According to PBEsol, Ca2In3As3 in P4mm (+1% uniaxial strain along [110]) has a lattice parameter a of 4.439 Å, a unit cell dimension c of 9.407 Å, a mass density of 5.817 g/cm^3, a mean NN distance of 2.969 Å, a d_min(Ca–first shell) of 3.008 Å and a maximum first-shell bond length around calcium of 3.586 Å.